Calculated properties

compound	space group	case	functional	directionally averaged hole effective mass (harmonic mean) [m0]	ΔE vs. the undeformed cell [meV/atom]	uniaxial stress σ (positive in tension) [GPa]
NaLiZnO2	P3m1	-3.6% uniaxial strain along [0001]	DFT (LDA)	0.946	5.351	-4.155